Compound, Space group, Method, Remark, Atomic volume [Å³ per atom]
CdPb4S5, "Immm, no. 71", GGA-PBEsol, -, 24.5
Ni2Co3Si5, "P4/mmm, no. 123", PET-OMat-S (machine-learned potential), -, 10.9
ZnRh5Fe4, "P4/mmm, no. 123", r2SCAN+rVV10, -, 13.3
Y2TiMnGa2B, Cm, r2SCAN+rVV10, -, 18.9
Bi3As5Te6, "Pm, no. 6", HSE, -, 29.6
Al3OsU2, "P6_3/mmc, no. 194", rVV10, -, 18.6
AlMo4Nb2Ti, "R-3m, no. 166", GGA-PBEsol, -, 15.7
HfPb2Ba4O8, "I4/mmm, no. 139", SevenNet-0 (machine-learned potential), -, 20.4
Ta4Sc2LuYO16, "C2, no. 5", r²SCAN, -, 11.6
Ta4Sr5O15, "P-3m1, no. 164", r²SCAN, -, 13.4
ordered MgTe0.5S0.5, "Cm, no. 8", GGA-PBEsol, -, 27.4
V3Nb3C4, "Amm2, no. 38", r2SCAN-L, -, 10.9
FeLiCl4, "I-4, no. 82", PET-OMat-S (machine-learned potential), doubtful: it relaxed to a cell whose proportions differ from the given one's by over 8%, 30.3
Ba2HfZrS6, P4mm, SevenNet-l3i5 (machine-learned potential), -, 25.5
BiInAu2, "P-6m2, no. 187", HSE, -, 24.1
RbCsH2Br2Cl2, "C2, no. 5", r²SCAN, -, 31.0